Simulation summary

Formula, Method, Remark, Average BEC of Ge [e], Average BEC of Se [e], Average BEC of Te [e]
"melt-quenched amorphous Ge–Te–Se (27 at.% Ge, 38 at.% Te and 35 at.% Se)", r2SCAN+rVV10, a learned potential made the glass, 2.29, -1.48, -0.29